Compound & Symmetry & Case & Method & Remark & Reorganization energy in charge state 0, from the optimized geometry of charge state -1 [eV] & S (q = 0, from the q = -1 geometry) & Effective mode energy in charge state 0, one-dimensional 0/-1 configuration coordinate [meV] & Reorganization energy in charge state -1, from the optimized geometry of charge state 0 [eV] & S (q = -1, from the q = 0 geometry) & Effective mode energy in charge state -1, one-dimensional 0/-1 configuration coordinate [meV] \\
\hline
alpha-Al$_2$O$_3$ & R$\bar{3}$c & Be substituting for Al, total magnetic moment 1 μB for q = 0 and 0 μB for q = -1 & DD-r²SCAN & such values missed their lab check & 1.57 & 22 & 62 & 1.69 & 23 & 67 \\